Calculated properties

| compound | case | functional | remark | Hirshfeld spin population of Fe, N↑ − N↓ [μ_B] | total magnetization [μ_B] |
|---|---|---|---|---|---|
| single Fe atom on freestanding pristine monolayer 1T-PtS2 | where it lands | r²SCAN+rVV10 | the spin state depends on the k-mesh | 3.14 | 4 |
| single Fe atom on suspended single-layer 1H-TaS2 with one V_S in the top face | where it lands from below | rev-vdW-DF2 | the spin state depends on the k-mesh | 2.14 | 2.56 |
| one Fe atom on free-standing graphene with a divacancy | at the transition state for passing through | r²SCAN+rVV10 | the spin state depends on the k-mesh | 3.22 | 4 |